Within HSE06, as a correction to r2SCAN+rVV10, the (0001) Sr5Nb4O15 surface (P-3c1, No. 165) (atoms: as cut, against: water) is found to have a HSE06 depth of the valence band maximum below the vacuum level of 4.55 eV and an electron affinity χ calculated with HSE06 of 0.15 eV. Within the study of a defect (r2SCAN, against HSE06's band edges), a H_Cl center in La2NHCl2 (Ibam, No. 72) is found to have a formation energy of the defect with the Fermi level at mid-gap, under growth conditions that favour it of 0.35 eV. the (1 1 4) Ca2Pt7GaP3 surface (I-4m2, No. 119) was studied in r2SCAN, where its surface energy equals 1.22 J/m². Within r2SCAN+rVV10, Pt3Se4 (R-3m, No. 166) is found to have a bulk modulus K of 68 GPa. Within r2SCAN, BiGa2S4 (P4/nnc, No. 126) is found to have a bulk modulus K of 25 GPa. Within G0W0 with spin-orbit coupling, AgZnInTe3 (I-42d, No. 122) is found to have a computed bandgap energy of 1.12 eV. Within r2SCAN, Ho2Rh3In (P-3m1, No. 164) is found to have a mean energy for a set of vacant lattice sites of 1.07 eV. Within r2SCAN+rVV10, SrFeTeO6 (C2, No. 5) is found to have a bulk modulus K of 105 GPa. The (0001) surface of BaSn2P2 (R-3m) was studied in r2SCAN+rVV10, where its VBM depth below vacuum equals 4.10 eV. the (1 0 0) ordered BeSn0.5Si0.5P2 surface (I-4, No. 82) was studied in learned potential, on a structure that it relaxed and DFT didn't, where its machine-learning force field (MLFF) adsorption energy ΔE_ads of O at a geometry relaxed only with the MLFF equals -1.58 eV, its machine-learning force field (MLFF) adsorption energy ΔE_ads of S at a geometry relaxed only with the MLFF equals -1.86 eV and its MLIP-predicted adsorption energy difference (O minus S) at the MLIP-optimized geometry without DFT reoptimization equals 0.284 eV. Within r2SCAN+rVV10, rock salt gallium telluride (remark: with most of the surface rearranged) is found to have a Wulff shape elongation of 1, a flatness of the Wulff construction of 1, a Wulff area fraction of the main facet family of 52 %, a weighted surface energy γ̄ (Wulff shape) of 0.399 J/m², a formation energy of a 5 nm nanoparticle of -0.152 eV/atom and a sphericity Ψ of the equilibrium particle shape of 0.94. bismuth diselenide (C2/m, No. 12) was studied in r2SCAN+rVV10, where its ρ equals 7.30 g cm⁻³, its energy relative to competing phases equals 15 meV per atom and its energy of cohesion equals 3.00 eV/atom. Within r2SCAN, Y2RhSi2 (C2/m, No. 12) is found to have a net spin moment of 0.12 μB per atom. CuIn2AsTe2 (I-4m2) was studied in r2SCAN, where its net spin moment equals 0.00 μB per atom. GeSiS4 (I-4) was studied in HSE06, where its computed direct band gap equals 3.83 eV, its ρ equals 2.69 g cm⁻³ and its energy relative to competing phases equals 38 meV per atom. Within r2SCAN0, Ca7Mn(O2)8 (P1, No. 1) is found to have a cell volume per atom of 12.1 Å^3/atom. As measured, ScS (Fm-3m) has a density of 3.59 g/cm³ (pycnometry). Within r2SCAN, NaCl-type scandium monosulfide is found to have a ρ of 3.62 g cm⁻³, an energy of cohesion of 5.60 eV/atom and a DOS at EF of 0.512 per eV per atom. Sb4Se2S (R-3m, No. 166) was studied in r2SCAN+D4, where its formation energy equals -0.18 eV/atom. Within a search for hops corrected in HSE06 (with a learned potential, which alone relaxed some or all structures), HoMnO3 (Pnma) is found to have a HSE06 migration barrier of interstitial Cu along the lowest-energy path of 1.098 eV. Within r2SCAN+rVV10, LiScS2 (R-3m) is found to have a formation energy of -2.05 eV/atom. Within HSE06, KAsSe2 (Cc) is found to have a computed direct band gap of 2.42 eV and a computed energy gap including spin-orbit interaction of 2.27 eV. Within r2SCAN, the (10-14) surface of BaSn(BO3)2 (R-3) is found to have a VBM depth below vacuum of 6.01 eV. Mg3Ni4Si4 (Immm, No. 71) was studied in r2SCAN, where its elastic shear modulus equals 58 GPa and its E-modulus equals 152 GPa. Ta2Cr2C3 (R-3m, No. 166) was studied in PBEsol, where its bulk modulus K equals 283 GPa.